C15 TiCr2; r²SCAN; incompressibility 213 GPa [lab value: TiCr2 (C14, P63/mmc): bulk modulus = 159 GPa]
ThSnSe [P4/nmm]; r2SCAN+rVV10; incompressibility 90 GPa
lautite (CuAsS) [Pnma]; r²SCAN; incompressibility 76 GPa
cubic Laves phase HfFe2; r²SCAN; incompressibility 154 GPa
LiCoSn4 [I4/mcm]; r2SCAN+rVV10; incompressibility 66 GPa
Zn2TeO5 [C2/c]; r²SCAN; incompressibility 152 GPa
KLa2NbO6 [C2/m]; r²SCAN; incompressibility 99 GPa
K2Cu2Te5 [Cmcm]; r²SCAN; incompressibility 25 GPa
Cr5Si [Cmmm]; r²SCAN; incompressibility 95 GPa
Ac2BiTe [Pmmn]; r²SCAN; incompressibility 51 GPa
CaAu [Pm-3m]; r²SCAN; incompressibility 56 GPa
Ba(OH)2·3H2O [Pnma]; r²SCAN; incompressibility 34 GPa
Fe4Ga2O9 [Cc]; r2SCAN+U; incompressibility 221 GPa
CuGaGeTe4 [I-4]; r²SCAN; incompressibility 36 GPa
LiPbF3 [R3c]; r²SCAN; incompressibility 42 GPa
Fe7Ni2 [P-3m1]; r²SCAN; incompressibility 186 GPa
NaInSn2 [P212121]; r²SCAN; incompressibility 35 GPa
ScPt5Si [P4/mmm]; r²SCAN; incompressibility 223 GPa
Nb3Mo7 [C2/m]; r2SCAN+rVV10; incompressibility 248 GPa
K3BiO4 [P-1]; r²SCAN; incompressibility 38 GPa
Ga3O3N [R-3m]; r²SCAN; incompressibility 213 GPa
MgCo6Ge6 [P6/mmm]; r²SCAN; incompressibility 176 GPa
Na2Pt3Sb [R-3m]; r²SCAN; incompressibility 114 GPa
BaGeTeO6 [P312]; r2SCAN+rVV10; incompressibility 110 GPa